Calculated properties

compound  symmetry  case  method  magnetic moment per atom [Bohr magnetons per atom]  experiment
ZnMnSeTe  R-3m  ferromagnetic  DFT (r2SCAN)  1.05  -
2H-cesium nickel trifluoride  -  -  PBE+U  0.40  CsNiF3 (phase not stated): saturation moment per atom 0.12 μB (4.2 K, not the form ordering near 2.7 K)
VCr2O3F3  Pmn21  -  DFT (r2SCAN)  0.89  -
Co3Cu3Cd2N2  P-4m2  +0.8% biaxial strain in the (001) plane  DFT (r2SCAN)  0.30  -
ScCr5Sn2C2  I4/mmm  -  DFT (r2SCAN)  1.33  -
L10-ordered MnGa  -  3 GPa  AM05  1.23  -
Na3CoO3  I-43m  -  DFT (PBE)  0.57  -
MgNi3O4  R-3m  +2.4% (11-20) biaxial strain, out-of-plane dimension fixed  DFT (PBEsol)  0.00  -
EuCoO2  Pbam  -  PBE+U  0.00  -
NbMnB  Fmmm  -  DFT (PBEsol)  0.28  -
Y4Ni3O10  I4/mmm  -  PBE+U  0.23  -
MnZnSb2O7  C2  +0.8% uniaxial deformation along [010]  DFT (PBE)  0.45  -